Within r2SCAN, Tl2Ni2O7 (Fd-3m) is found to have a volume of 10.7 Å³/atom.
Within r2SCAN, Y6Ge17 (P-62m) is found to have a volume of 22.4 Å³/atom.
Within PBEsol, Li4CaW3O12 (P2/c) is found to have a volume of 10.8 Å³/atom.
ScFeGe (P-62m) was studied in r2SCAN, where its volume equals 16.4 Å³/atom.
Within optB86b-vdW, Sn4SF6 (R3) is found to have a volume of 19.2 Å³/atom.
MgZn2BeTe4 (I-42m) was studied in r²SCAN+rVV10, where its volume equals 27.8 Å³/atom.
VSbO5 (P21) was studied in r²SCAN+U+rVV10, where its volume equals 14.7 Å³/atom.
Within r²SCAN+rVV10, Ba3Sr2(BO3)3Br (C2221) is found to have a volume of 16.2 Å³/atom.
Pa2CF (R-3m) was studied in r²SCAN+rVV10, where its volume equals 16.0 Å³/atom.
Lu4Hf2C4O (P-3m1) was studied in r2SCAN, where its volume equals 15.0 Å³/atom.
Within r2SCAN, Ba3SnIr2O9 (P63/mmc) is found to have a volume of 13.8 Å³/atom.
Within r2SCAN, Mn3Co7Si2 (Immm) is found to have a volume of 11.2 Å³/atom.